First-principles data

crystal & system & theory & remark & result \\
\hline
reaction Ru(CH2CHCHCH2)(PhEt)* → Ru(CH2CHCHCH2)* + PhEt* on Ru(0001) & PhEt: ethylbenzene & r²SCAN+rVV10//rev-vdW-DF2 & this method puts whole depositions too far uphill & ΔE_rxn (species adsorbed separately) -1.17 eV \\
vacant O site in amorphous Ga–Zn oxide (Ga:Zn = 1:1) & - & HSE06 + transition-state theory with r²SCAN prefactors & a learned potential made the glass; not checked against measurements & inter-sample standard deviation of the diffusivity activation energy, charge state +2, between 100 and 400 °C 0.25 eV \\
gaseous Ni(CO)2(PMe3) & name: dicarbonyl(trimethylphosphine)nickel & binary-encounter-Bethe (BEB) theory on Hartree-Fock orbitals with an ωB97M-V threshold & not checked against measurements; its ionization threshold is unsure; Hartree-Fock's electronic state may differ from DFT's & total electron ionization cross section at 50 eV 17.2 Å²; total electron ionization cross section at 70 eV 19.1 Å²; total electron ionization cross section at 100 eV 19.4 Å²; total electron ionization cross section at 200 eV 16.7 Å²; total electron ionization cross section at 500 eV 10.5 Å²; total electron ionization cross section at 1000 eV 6.61 Å² \\
gas-phase reaction Al(CH3CH(CH2)CH3)2(N(CH3)2) → Al(CH3CH(CH2)CH3)(N(CH3)2)(CH3) + CH3CHCH2 & - & rev-vdW-DF2//PBE0-D3(BJ) & the same calculation in ωB97M-V missed its lab check on main-group barriers & enthalpy of activation at 298 K for a single step 155.8 kJ/mol \\